First-principles data

Crystal & Symmetry & System & Functional & Result \\
\hline
zircon (ZrSiO4) & - & N–P complex (N_O–P_Si), charge +1, spin 1/2, about Cs symmetry & r²SCAN on HSE06 geometries & net unpaired spin on all nitrogen atoms combined 0.81 electrons; net unpaired spin on all oxygen atoms combined 0.20 electrons; net unpaired spin on all phosphorus atoms combined 0.01 electrons; net unpaired spin on all silicon atoms combined 0.00 electrons; net unpaired spin on all zirconium atoms combined -0.02 electrons \\
beta-Si3N4 & P63/m & Os on Si's site, charge +1, spin 1/2, about Cs symmetry & PBEsol on HSE06 geometries & net unpaired spin on all nitrogen atoms combined 0.44 electrons; net unpaired spin on all osmium atoms combined 0.51 electrons; net unpaired spin on all silicon atoms combined 0.05 electrons \\